## Ca2PbSn5 (space group Pmmm), +1.5% shear strain between [100] and [001]
PBE results
density of states within about 0.2 eV of the Fermi level: 0.352 states/eV per atom

## TaCrC2 (tantalum chromium carbide) (space group P4/mmm), keeping the TaMoC2 lattice
optB86b-vdW results
density of states within about 0.2 eV of the Fermi level: 0.492 states/eV per atom
mean Fermi velocity: 3.402 10⁵ m/s
spin polarisation near the Fermi level: 41.54 %
largest spin moment on one atom: 2.294 μB

## L10 MnGa (space group P4/mmm), at 9 GPa
AM05 results
density of states within about 0.2 eV of the Fermi level: 0.476 states/eV per atom
mean Fermi velocity: 5.111 10⁵ m/s
spin polarisation near the Fermi level: -27.11 %
largest spin moment on one atom: 2.410 μB

## AlB2-type YB2
optB88-vdW results
density of states within about 0.2 eV of the Fermi level: 0.312 states/eV per atom
mean Fermi velocity: 6.090 10⁵ m/s

## WTiN2 (tungsten titanium nitride) (space group P-3m1)
LDA results
density of states within about 0.2 eV of the Fermi level: 0.218 states/eV per atom
mean Fermi velocity: 4.032 10⁵ m/s

## La2RuAlO6 (lanthanum ruthenium aluminum oxide) (space group R-3)
PBEsol results
density of states within about 0.2 eV of the Fermi level: 0.448 states/eV per atom
spin polarisation near the Fermi level: -86.98 %
largest spin moment on one atom: 0.545 μB

## Ni-Rh-Al compound NiRh4Al5 (space group P4/m)
PBEsol results
density of states within about 0.2 eV of the Fermi level: 0.405 states/eV per atom

## zinc-blende GaBi (space group F-43m)
PBE results
density of states within about 0.2 eV of the Fermi level: 0.114 states/eV per atom

## VCrN2 (vanadium chromium nitride) (space group P63/mmc)
AM05 results
remark: doubtful
density of states within about 0.2 eV of the Fermi level: 0.434 states/eV per atom

## Ti6BSi2 (space group P-62m), (0001) in-plane biaxial strain of +0.8%
r²SCAN results
density of states within about 0.2 eV of the Fermi level: 0.564 states/eV per atom
energy relative to the unstrained cell: 1.788 meV/atom
mean in-plane stress, positive in tension: 2.466 GPa

## Ag-Pd compound AgPd (space group P3m1)
PBE results
density of states within about 0.2 eV of the Fermi level: 0.744 states/eV per atom
mean Fermi velocity: 4.252 10⁵ m/s

## R8 Ge, (0001) in-plane biaxial strain of +3%
GFN1-xTB (tight binding) results
density of states within about 0.2 eV of the Fermi level: 0.102 states/eV per atom
energy relative to the unstrained cell: 14.58 meV/atom
mean in-plane stress, positive in tension: 3.180 GPa

## PtGe2 (space group Pnnm)
LAK results
density of states within about 0.2 eV of the Fermi level: 0.344 states/eV per atom

## HfMoS5 (hafnium molybdenum sulfide) (space group Pm)
MS2 results
density of states within about 0.2 eV of the Fermi level: 0.366 states/eV per atom

## CrVO4 (chromium vanadium oxide) (space group Cmmm), -3% strain along the [001] axis, no transverse cell relaxation
PBEsol results
density of states within about 0.2 eV of the Fermi level: 0.352 states/eV per atom
spin polarisation near the Fermi level: 86.45 %
largest spin moment on one atom: 2.192 μB
lab value: unstrained CrVO4 (Cmcm): ordered moment = 2.1 μB (for Cr, 4.2 K)

## Ti4CN3 (space group C2/m)
LDA results
density of states within about 0.2 eV of the Fermi level: 0.364 states/eV per atom